| crystal | symmetry | system | functional | remark | result |
|---|---|---|---|---|---|
| CoPtNi6Si8 | Pm | -1% biaxial strain in the (001) plane | DFT (LDA) | - | average DOS within approximately ±0.4 eV of the Fermi level 0.278 states/eV per atom |
| TiCo2Al | P4/mmm | - | DFT (r2SCAN) | doubtful | calculated electronic band gap 0.00 eV |